DFT results

formula; case; theory; remark; result
a free-standing (001) film of 5 cation layers cut from polar orthorhombic (Pca21) HfO2; polar axis c, bare, faces named by its polarization as cut; r2SCAN+rVV10; "not checked against measurements; the film left that phase as it relaxed, and what it became depends on the search"; "slab energy in excess of the bulk crystal divided by the total area of both surfaces 2.027 J/m2; energy with respect to the bulk monoclinic (P21/c) phase 707.6 meV per cation; vacuum level (VL) offset of the +P face with respect to the −P face -0.02 eV"
polar o-phase (Pca21) Hf0.5Zr0.5O2 (001) film with 6 layers of metal ions and vacuum on both sides; slab with 1 NH3 taken up per side in a 26 Å² cell, c as the polar axis, Hf planes alternating with Zr planes, positive/negative faces defined as cut; one-shot HSE06 on r2SCAN+rVV10 orbitals and geometries; "not checked against measurements; the film left that phase as it relaxed, and what it became depends on the search"; "surface excess energy per unit area relative to the parent crystal and gaseous NH3 at 0 K, averaged over both sides 0.822 J/m2; total energy referenced to the bulk monoclinic (P21/c) crystal and isolated NH3 molecules at T = 0 K 292.8 meV per cation"